1. Ni$_{5}$GeAs (P6$_{3}$cm, #185): DFT-r2SCAN volume 11.6 Å³ per atom
2. zincblende magnesium selenide: DD-r²SCANH with spin-orbit coupling smallest vertical gap relative to the band gap E$_{g}$, both from DD-r2SCANH 0.00 eV
3. Rh$_{2}$MnSb (I4/mmm, #139): DFT-r2SCAN calculated band gap 0.00 eV
4. (1 1 0)-oriented MgCuZn surface (Imma, #74): DFT-r2SCAN work function Φ 3.95 eV
5. Mg$_{6}$Cu$_{16}$Si$_{7}$ (Fm$\bar{3}$m, #225): DFT-r2SCAN shear elastic modulus 66 GPa, modulus of elasticity in tension 167 GPa
6. Sc$_{7}$AsS$_{5}$ (Cmcm, #63): r²SCAN+rVV10 shear elastic modulus 57 GPa, modulus of elasticity in tension 146 GPa
7. ordered Ga$_{0.75}$Al$_{0.25}$Sb (P$\bar{4}$3m, #215): DFT-r2SCAN ρ 5.17 g/cm³, energy above the lowest-energy combination of other phases 2 meV per atom, cohesion energy 3.03 eV/atom
8. Co$_{7}$InN$_{2}$ (Fm$\bar{3}$m, #225): DFT-r2SCAN maximum local magnetic moment 2.14 μ_B, magnetic polarization J 1.12 T, magnitude of the spin polarization at the Fermi level 78 %, E(lowest non-FM order) − E(FM) 84 meV per magnetic atom
9. magnesium indium telluride (MgIn$_{2}$Te$_{4}$) (I$\bar{4}$, #82), elements: metals: r²SCAN+rVV10 formation energy of the most stable exchange antisite pair 0.19 eV
10. Al$_{24}$RuB$_{7}$N$_{32}$ (P1, #1): DFT-r2SCAN (remark: the magnetic order is undecided) maximum local magnetic moment 0.59 μ_B, magnetic polarization J 0.02 T, E(lowest non-FM order) − E(FM) 0.0 meV per magnetic atom
11. Ta$_{5}$B$_{6}$ (Cmmm, #65): DFT-r2SCAN total magnetic moment per atom 0.00 μ_B/atom
12. Ga2AlAsSe3 (P1), start: r²SCAN: GW (G0W0 from r²SCAN) calculated band gap 2.35 eV